## Nb12InSb3 in Pmmm, neutral In-on-Nb antisite (site 5 of 5), 32-atom cell, from the pure elements
HSE06 results
remark: doubtful: it includes the strain energy of another functional's geometry
energy of formation: 1.0 eV

## Mg2CdHgSe4 in Cm
PBEsol results
directional harmonic mean hole mass ⟨1/mh*⟩⁻¹: 0.196 m0
mixing enthalpy with respect to R3m Cd3HgSe4 and R3m Mg3HgSe4: 1.272 meV atom⁻¹

## lanthanum yttrium oxide LaY3O6 in R3, point defect Lu_La, 1 in 4
r2SCAN results
lattice parameter a: 5.860 Å
unit cell dimension c: 15.12 Å
⟨dNN⟩ (dopant site, 6-fold coordination): 2.284 Å
relative change in volume per atom: -1.442 %

## Sc3Ga intermetallic, thin film exposing the (10-10) face, about 11 Å thick, with Ti for the outermost Sc
r2SCAN results
density of states within about 0.2 eV of the Fermi energy: 0.674 states/eV per atom
spin polarization ratio near the Fermi energy: 34.11 %
highest spin magnetic moment among all atomic sites: 1.829 μ_B

## LaNi2Zn5 intermetallic in Immm, (010) facet, 7.2 Å film
mBEEF results
workfunction: 4.0 eV

## barium boride BaB6 in Pm-3m, (311) facet, 3.8 Å film
HSE06 results
CBM depth below vacuum: 3.2 eV

## scheelite-type VYO4, point defect Ti_V, 1 in 4
r2SCAN results
calculated widest gap in the density of states around EF: 2.928 eV
calculated E_LUMO − E_HOMO: 0.000 eV
expt.: undoped VYO4 (I41/amd): optical gap 4.0 eV (approximate absorption edge)

## aluminum gallium nitride AlGa2N3 in Cmc21
r2SCAN results
lattice parameter a: 9.478 Å
b-axis length: 5.470 Å
unit cell dimension c: 5.129 Å
density: 5.207 g/cm^3
mean nearest-neighbour distance: 1.905 Å
minimum nearest-neighbour distance: 1.882 Å

## zirconium indium nitride Zr4InN3 in P63/mmc, neutral point defect V_Zr (3-fold site), 48-atom cell
r2SCAN+SOC results
density of states within about 0.4 eV of the Fermi energy: 0.312 states/eV per atom

## lithium iron tin oxide LiFeSn2O6 in C2/c
r2SCAN results
remark: not the ground state
total magnetic moment per atom: 0.5 μB per atom

## Zr2TiGa2 intermetallic in P4/mbm, (101) facet, 6.6 Å film
r2SCAN results
remark: doubtful
workfunction: 3.6 eV

## calcium magnesium germanide CaMgGe in P4/nmm, point defect P_Ge, 1 in 8
r2SCAN results
substitution energy E_sub: -0.4 eV

## Pd7Cu intermetallic in Fm-3m, neutral point defect V_Pd (next to 2 Cu and 10 Pd), 32-atom cell
LAK results
remark: doubtful
density of states within about 0.4 eV of the Fermi energy: 1.282 states/eV per atom

## calcium scandium copper selenide CaScCuSe3 in Cmcm, point defect Pb_Cu, 1 in 6
r2SCAN results
remark: doubtful
substitution energy E_sub: 3.4 eV

## strontium aluminum oxide Sr3Al2O6 in I4/mmm, (101) facet, 11.0 Å film
MACE-MPA-0 (machine-learned potential) results
E_surf: 0.8 J m-2

## ordered InP0.375As0.125Sb0.5 in Pm, neutral point defect As_Sb (site 1 of 4), 32-atom cell, from the pure elements
MACE-MPA-0+D3(BJ) (machine-learned potential) results
energy of formation: -0.3 eV